formula	case	theory	remark	result
methyl-terminated amorphous SiO₂ with residual OH (2.8 Si-CH₃ and 1.4 OH per nm²), a model of SiOCH	(tert-butyl)(dimethylamino)dimethylsilane adsorbed, 1.45 nm² supercell, gas pressure 10 Pa	transition-state theory on ωB97M-V//r2SCAN+rVV10	not checked against measurements; one patch of a glass that a learned potential made; the slab may have a lower form	log10 θ_mol,eq (fractional, non-reactive) at 250 °C -7.6
substitutional Ti at the Rh site 0.2 Å below the Al/Rh-terminated RhAl(110) surface	-	rev-vdW-DF2	this method missed its lab check on pure metals	substitution energy E_sub (Ti on the Rh site, elemental solid reference states) 1.66 eV; segregation energy E_seg with respect to the same type of site at a depth of 4.3 Å (negative if this site is favoured) -0.70 eV